amorphous InGaZnO₄ quenched at 3 K/ps, O atom (bonded to 1 In, 1 Ga and 1 Zn at 1.84 to 2.20 Å) (the higher in coupling of 2 such), sample 6, generated by quenching, no defect introduced; r²SCAN with semicore states (remark: such values missed their lab check; a learned potential made the glass); ¹⁷O quadrupolar coupling constant C_Q 5.35 MHz